Computed values

La₂Ni₃IrSn₄ (#115) by DFT (PBEsol) → density of states within about 0.4 eV of the Fermi energy 0.656 states/eV per atom